Computed values

AgIr7 (P4/mmm) by optPBE-vdW → wavenumber of the lowest-lying optical phonon at the Brillouin zone centre (negative if imaginary) 47.96 cm-1
ordered Sn0.2Ge0.8 (R3m), +1.6% strain along [0001], no Poisson relaxation by PET-OMat-S (machine-learned potential) → wavenumber of the lowest-lying optical phonon at the Brillouin zone centre (negative if imaginary) 35.45 cm-1
TaN2F4 (P-1), -3% strain applied along the [001] axis by rVV10 → wavenumber of the lowest-lying optical phonon at the Brillouin zone centre (negative if imaginary) 31.26 cm-1
Sr4SbTe2Cl (I4/mmm), -1.2% equibiaxial strain in (100) by DFT (PBEsol) → wavenumber of the lowest-lying optical phonon at the Brillouin zone centre (negative if imaginary) 35.64 cm-1
Ge3S5Se (Cm), +1% equibiaxial strain in (001) by rVV10 → wavenumber of the lowest-lying optical phonon at the Brillouin zone centre (negative if imaginary) 61.69 cm-1
K2Li4BiSb (Pmm2), -0.75% strain applied along the [001] axis by MACE-MPA-0 (machine-learned potential) → wavenumber of the lowest-lying optical phonon at the Brillouin zone centre (negative if imaginary) 59.77 cm-1
FrAlTe2 (P63/mmc) by DFT (PBEsol) → wavenumber of the lowest-lying optical phonon at the Brillouin zone centre (negative if imaginary) 28.51 cm-1
GaSbSe4 (P-42c) by r2SCAN+D3(BJ) → wavenumber of the lowest-lying optical phonon at the Brillouin zone centre (negative if imaginary) 42.16 cm-1